First-principles data

La4O4S3 in Amm2 by r²SCAN+rVV10 => binding energy of a hydrogen-like donor 53.9 meV, orbital radius of a hydrogen-like donor 7.8 Å, static permittivity that screens a point charge 16.8
SnZn2S4 in I-42m by r2SCAN => binding energy of a hydrogen-like donor 55.6 meV, orbital radius of a hydrogen-like donor 15.0 Å, static permittivity that screens a point charge 8.7
Al2GeI8 in C2/m by r²SCAN+rVV10 => binding energy of a hydrogen-like donor 214.91 meV, orbital radius of a hydrogen-like donor 4.7 Å, static permittivity that screens a point charge 7.7
Ba2BiInS5 in Cmc21 by r²SCAN+rVV10 => binding energy of a hydrogen-like donor 13.8 meV, orbital radius of a hydrogen-like donor 24.7 Å, static permittivity that screens a point charge 21.3
SnAl2I8 in C2/m by r²SCAN+rVV10 => binding energy of a hydrogen-like donor 246.88 meV, orbital radius of a hydrogen-like donor 4.5 Å, static permittivity that screens a point charge 7.0
ordered Mg0.5Hg0.5O in R-3m by r2SCAN => binding energy of a hydrogen-like donor 116.1 meV, orbital radius of a hydrogen-like donor 7.5 Å, static permittivity that screens a point charge 8.1
Ruddlesden–Popper In2La2BaO7 by r2SCAN => binding energy of a hydrogen-like donor 16.4 meV, orbital radius of a hydrogen-like donor 19.4 Å, static permittivity that screens a point charge 22.3
ordered ZnTe0.5S0.5 in I-42d by r2SCAN => binding energy of a hydrogen-like donor 21.3 meV, orbital radius of a hydrogen-like donor 33.9 Å, static permittivity that screens a point charge 10.0
Mg3HgTe4 in I-42m by r²SCAN+rVV10 => binding energy of a hydrogen-like donor 30.7 meV, orbital radius of a hydrogen-like donor 24.3 Å, static permittivity that screens a point charge 9.7
SnSrBa3O6 in R-3c by r2SCAN => binding energy of a hydrogen-like donor 27.9 meV, orbital radius of a hydrogen-like donor 15.3 Å, static permittivity that screens a point charge 16.6
ordered inverse spinel TiZn2O4 by r²SCAN+rVV10 => binding energy of a hydrogen-like donor 103.9 meV, orbital radius of a hydrogen-like donor 3.4 Å, static permittivity that screens a point charge 21.3
YTa3O9 in P21 by r2SCAN => binding energy of a hydrogen-like donor 17.5 meV, orbital radius of a hydrogen-like donor 10.6 Å, static permittivity that screens a point charge 38.7